Computed values

Crystal & Space group & Theory & Mean Bader charge (La) [e] & Mean Bader charge (Hf) [e] & Mean Bader charge (Cu) [e] & Mean Bader charge (As) [e] \\
\hline
LaHfCuAs$_3$ & P2$_1$/m & r2SCAN & 1.67 & 1.84 & 0.12 & -1.21 \\